{"formula": "freestanding Hf0.5Zr0.5O2 membrane with (101) faces and 8 cation layers, derived from the polar oIII polymorph (Pca2_1)", "case": "P ∥ c, alt. Hf/Zr planes, O swapped for 2 Cl on both sides, 1× per side per 37 Å²", "xc": "LDA on r2SCAN+rVV10 geometries", "remark": "not checked against measurements; it may have no barrier to the lower form; only metastable", "vacuum level offset ΔE_vac (positive polar face minus negative polar face) [eV]": -1.62}